Computed values

Zr2Pt2S6TeSe (Cm, monoclinic) / PET-OMat-S (machine-learned potential) (remark: doubtful: it includes the strain energy of another functional's geometry) / energy of mixing ΔE_mix (reference states: ZrPtS3Te and ZrPtS3Se, both in space group P3m1) -2.760 meV/atom